Simulation summary

## Cs2Rb2OBr2 (I4/mmm)
MACE-MPA-0 (machine-learned potential) results
V/N: 40.9 Å3/atom

## WZnAl2(100) (I-4m2, #119), t_film = 3.7 Å
SCAN+rVV10 results
WF: 4.11 eV

## Fe4Pd4Ni5 (I4/m), (100) surface, 14.0 Å film
PBEsol results
magnetization M: 1.28 Bohr magnetons per atom

## Zr2IrCo3 (R-3m)
r2SCAN results
N(E) within ~0.4 eV of EF: 1.165 states/eV per atom